First-principles data

Q: What does r2SCAN+rVV10 with HSE06 band edges give for Mo(110) in contact with orthorhombic perovskite-structured SrHfO3(001)?
A: The Schottky barrier Φn is 1.42 eV.

Q: What does r2SCAN+rVV10 with HSE06 band edges give for P63/mmc La(0001) on Cc Cu2SiSe3(010) (remark: this method failed a lab check: a barrier's change between two metals on one substrate)?
A: The Schottky barrier Φn is 0.138 eV and the Schottky barrier Φp is 1.28 eV.

Q: What does r2SCAN+rVV10 with HSE06 band edges give for CaMg2As2(0001) [P-3m1] contacted by PtSi(100) [Pnma] (remark: this method failed a lab check: a barrier's change between two metals on one substrate)?
A: The Schottky barrier Φn is 1.17 eV and the Schottky barrier Φp is 0.668 eV.

Q: What does r2SCAN+rVV10 with HSE06 band edges give for Fm-3m TaC(100) on F-43m AlAs(110) (remark: this method failed a lab check: a barrier's change between two metals on one substrate)?
A: The Schottky barrier Φn is 1.05 eV and the Schottky barrier Φp is 0.935 eV.

Q: What does r2SCAN+rVV10 with HSE06 band edges give for MgO(100) [Fm-3m] contacted by Co(0001) [P63/mmc] (remark: this method failed a lab check: a barrier's change between two metals on one substrate)?
A: The Schottky barrier Φn is 3.56 eV and the Schottky barrier Φp is 3.13 eV.

Q: What does r2SCAN+rVV10 with HSE06 band edges give for 1L-antimonene on an IrO2(110) electrode (remark: the sheet didn't stay whole; this method failed a lab check: a barrier's change between two contacts, against spectra)?
A: The Schottky barrier Φn is 0.823 eV and the Schottky barrier Φp is 0.646 eV.

Measurements on Ag on Si find a Schottky barrier for electrons of 0.78 eV (n-type, typical value) and a Schottky barrier for holes of 0.54 eV (300 K, typical value, clean interface, zero field).
Q: What does r2SCAN with HSE06 band edges give for an Ag/Si(110) Schottky contact?
A: The Schottky barrier Φn is 0.674 eV and the Schottky barrier Φp is 0.445 eV.

Q: What does r2SCAN+rVV10 with HSE06 band edges give for CuInTe2(001) [I-42d] contacted by Al(100) [Fm-3m], lattice match 2 (remark: this method failed a lab check: a barrier's change between two metals on one substrate)?
A: The Schottky barrier Φn is 0.508 eV and the Schottky barrier Φp is 0.323 eV.

Q: What does r2SCAN+rVV10 with HSE06 band edges give for KBr(110) [Fm-3m] contacted by TiSi(001) [Pnma] (remark: this method failed a lab check: a barrier's change between two metals on one substrate)?
A: The Schottky barrier Φn is 1.36 eV and the Schottky barrier Φp is 4.15 eV.

Q: What does r2SCAN+rVV10 with HSE06 band edges give for P6/mmm SrAg5(0001) on P63/mmc WS2(0001) (remark: this method failed a lab check: a barrier's change between two metals on one substrate)?
A: The Schottky barrier Φn is 0.361 eV and the Schottky barrier Φp is 1.14 eV.

Q: What does r2SCAN with hybrid band edges give for the 4H-SiC/Sr0.6P0.4O1.6 interface (remark: a learned potential made the glass; this method failed a lab check: barrier for electrons)?
A: The CBM of Sr0.6P0.4O1.6 relative to 4H-SiC is 2.14 eV.

Task: estimate the r2SCAN+rVV10 with HSE06 band edges result for Pm-3m SrTl(110) on I-42d CuAlS2(101) (remark: this method failed a lab check: a barrier's change between two metals on one substrate).
Answer: Schottky barrier Φn 1.60 eV and Schottky barrier Φp 1.53 eV